Task: estimate the r²SCAN0 result for fluorite CaF2.
Answer: calculated band gap Eg 10.67 eV
In experiments on it, the band gap is 12.0 eV (fluorite).

Q: What does DD-r²SCANH with spin-orbit coupling give for AlZnAsSe [R3m, #160]?
A: The DD-r2SCANH minimum direct gap minus fundamental gap is 0.00 eV.

Q: What does r²SCAN give for TcMg2Sc3 [P-3m1, #164]?
A: The mass density is 3.83 g/cc, the formation energy ΔEcp relative to the most competing phases is 88 meV/atom, the atomization energy per atom is 3.70 eV atom⁻¹ and the DOS at EF is 0.72 per eV per atom.

Task: estimate the r²SCANh result for Zn5SeS4 [I-4, #82].
Answer: calculated minimum vertical gap between the valence and conduction bands 3.16 eV, calculated band gap including spin-orbit coupling 3.12 eV, mass density 4.40 g/cc and formation energy ΔEcp relative to the most competing phases 5 meV/atom

Task: estimate the a fit to the RPA's screening (on r²SCAN's bands) result for orthorhombic Bi2SiO5 [Cmc2_1, #36].
Answer: range-separation parameter 1.34 Å⁻¹

Q: What does r²SCAN give for NbTcAl [P4/nmm]?
A: The electrical resistivity of a square nanowire 8 nm wide at 300 K (r2SCAN) is 25.8 uOhm cm.

Q: What does Boltzmann equation in r²SCAN give for ZnAl2O4 spinel [Fd-3m]?
A: The coherence fraction κC/(κP + κC) at 300 K from r2SCAN BTE calculations is 3.32 %, the max/min LTC anisotropy at 300 K (DFT-r2SCAN + BTE) is 1.00, the smallest principal value of the lattice thermal conductivity tensor at 300 K from the Boltzmann transport equation with r²SCAN is 29.18 W/(m K), the mean fractional phonon linewidth ⟨Γ/ω⟩ at T = 300 K from r²SCAN is 0.8 % and the mean κ_lat at T = 300 K obtained by solving the phonon Boltzmann equation with r2SCAN force constants is 29.18 W/(m K).
Experimentally, it has a thermal conductivity of 27.3 W/(m K) (ceramic, 97.0% dense, xenon flash).

Q: What does r²SCAN give for L12 Pt3Co?
A: The E_f is -0.07 eV atom⁻¹.

Q: What does r²SCAN give for Ca5Ge2Sb [I4/mcm, #140]?
A: The mass density is 3.45 g/cc.

Task: estimate the optB86b-vdW result for HfBiH [P-6m2].
Answer: calculated minimum vertical gap between the valence and conduction bands 0.15 eV

Q: What does r²SCAN give for ZrHf3N [Cm, #8]?
A: The modulus of rigidity (G) is 71 GPa and the Young's modulus of elasticity is 181 GPa.

Task: estimate the HSE06 result for SnBaSi3O9 [P-6c2, #188].
Answer: calculated band gap Eg 5.80 eV

Q: What does r²SCAN give for Cd4TeSeS2 [I-42m, #121]?
A: The E_f is -0.71 eV atom⁻¹.

Task: estimate the r²SCAN+rVV10 result for the (10-1) surface of Ge2TeS2 [Cc] (remark: may be polar).
Answer: γ_surf 0.17 J/m2

Task: estimate the r²SCAN result for La4O [Pm-3m].
Answer: V/N 28.2 A^3/atom

Task: estimate the HSE06 result for Ba2MgH6 [P-3m1].
Answer: V/N 14.0 A^3/atom

Q: What does PBEsol give for Sn2Cu4Nd3Ge2 [Immm, #71]?
A: The lowest principal resistivity ρ_min at 300 K (phonon scattering only) is 13.74 uOhm cm, the ratio of the resistivity along the least conductive direction to that along the most conductive is 2.59, the electron-phonon resistivity at 77 K in the Ziman approximation is 4.02 uOhm cm, the phonon-limited (1/ρ)(dρ/dT) at T = 300 K is 0.354 % per K, the Drude transport lifetime τtr at T = 300 K is 24.9 fs and the ħω_p (PBEsol) is 2.94 eV.

Task: estimate the BSE on r²SCAN result for orthorhombic perovskite InYO3.
Answer: X-ray linear dichroism (XLD) at the oxygen K edge 2.03 Mb and energy of the first O K-edge peak below the conduction band minimum (BSE) -1.2 eV

Q: What does r²SCAN with independent particles and HSE06's gap, at 589 nm give for BaSeO4 [Pnma]?
A: The refractive-index anisotropy Δn at 589 nm (when below the direct energy gap) is 0.033 and the refractive index n at 589 nm (below the direct band gap) is 1.75.

Task: estimate the Meep, on r²SCAN result for Ru2TaSc [Fm-3m, #225] (gap: HSE06, wavelength: 365, period: 100, width: 30, height: 200).
Answer: wire-grid extinction ratio (ER) at λ = 365 nm 62.1 dB and wire-grid transmittance T at λ = 365 nm 52 %

Q: What does TASK give for 2H-AlCuO2 [P6_3/mmc, #194]?
A: The calculated min. direct gap minus Eg (TASK mGGA) is 0.57 eV.

Q: What does r²SCAN+rVV10 give for the (11-20) surface of ScSb3S6 [R-3]?
A: The ionization energy is 5.90 eV.

Task: estimate the r²SCAN result for Al5Ti2Sc [I4/mmm, #139].
Answer: E_f -0.46 eV atom⁻¹

Task: estimate the strained cells' stresses (r²SCAN) result for antiperovskite Ca3SbN (temperature: 600, bands: hse06, carriers: holes, doping: 19).
Answer: longitudinal elastic stiffness given to AMSET 135 GPa